B20 FeSi, copper-on-silicon substitution, 1 in 16
functional: DFT (PBEsol)
remark: doubtful: the moment doesn't fit the electron count, so bands are partly filled on this k-mesh
total spin magnetic moment of the cell: 3.202 μB
largest on-site spin moment: 0.736 μB

trigonal Sn2NiF6 [P-3]
functional: r2SCAN+rVV10
average electron effective mass: 2.38 m_0